Within PBEsol on r²SCAN+rVV10 geometries, calcium-doped TiO2 anatase (1 Ca in place of titanium and 1 vacant oxygen site in 16 formula units) (lowest arrangement found, stress-free, space group Pm, the ideal anatase cell's axes a ≤ b) (remark: this method missed its lab check; functionals give different space groups) is found to have an optical permittivity along a of 6.14, an optical permittivity along b of 6.38 and an optical permittivity along c of 5.86.
Within PBEsol on r²SCAN+rVV10 geometries, BaTiO3 perovskite (stress-free, space group R3m, pseudocubic axes a ≤ b ≤ c) (remark: this method missed its lab check) is found to have an optical permittivity along a of 5.93, an optical permittivity along b of 5.93 and an optical permittivity along c of 5.94.